Computed values

LDA gives a Ga$_{\mathrm{Si}}$ center in Cu$_2$HgSiSe$_4$ (I$\bar{4}$, tetragonal) (1 in 4) an energy of substitution of -0.41 eV.
PW91 gives As substituting for C (site 2 of 2) in Si2CGe (P3m1) (1 in 8) (remark: doubtful: it includes the strain energy of another functional's geometry) an energy of substitution of -0.67 eV.